Q: What does r²SCAN give for In3GaAl2N6 (#156)?
A: The a-axis length is 3.334 angstrom and the unit-cell parameter c is 16.37 angstrom.

Task: estimate the optB88-vdW result for SnGeSb4Te8 (R-3m).
Answer: E_f -0.2 eV/atom

Task: estimate the PBE+D3(BJ) result for an ultrathin sheet of titanium disulfide (#164) (5 layers).
Answer: WF 5.8 eV

Q: What does GFN1-xTB (tight binding) give for Bi4Te5Se (R3m)?
A: The volume per atom is 30 Å³/atom.

Task: estimate the GGA-PBEsol result for the (001) face of B20 nickel monosilicide (4.5 Å film).
Answer: mean NN distance 2.271 angstrom, vertical distance between the film's topmost and bottommost nuclei 2.822 angstrom and minimum interatomic distance 2.253 angstrom

Q: What does r²SCAN give for NiP2O6 (P-31m) (remark: not the ground state)?
A: The largest single-site spin moment (m_max) is 1.732 μ_B.

Task: estimate the GGA-PBE result for MgCd4ZnSe3S3 (Pm) (remark: doubtful: it includes the strain energy of another functional's geometry).
Answer: E_f -0.7 eV/atom

Task: estimate the PET-OMat-S+D3(BJ) (machine-learned potential) result for the V_P[0] defect in ordered GaP0.5As0.5 (#115) (32-atom cell, from the pure elements).
Answer: E_form 3.1 eV

Task: estimate the PW91 result for In substituting for Ge in HfGeO4 (Cmmm) (1 in 4).
Answer: computed largest eigenvalue gap in the neighborhood of the Fermi level 2.162 eV and computed E_gap (HOMO-LUMO) 0.000 eV

Q: What does LDA give for HfNiGeSi (#31) (remark: doubtful: it includes the strain energy of another functional's geometry)?
A: The E_f is -0.5 eV/atom.

Task: estimate the PBE+D3(BJ) result for the Sb_Te defect in Sn2S2SeTe (#156) (under -2% of biaxial strain in the (0001) plane (on the ordered crystal's own axes), 1 in 4).
Answer: average DOS within approximately ±0.4 eV of the Fermi level 0.299 states/eV per atom

Task: estimate the SevenNet-l3i5 (machine-learned potential) result for Se2SiO6 (#14).
Answer: E_f -1.4 eV/atom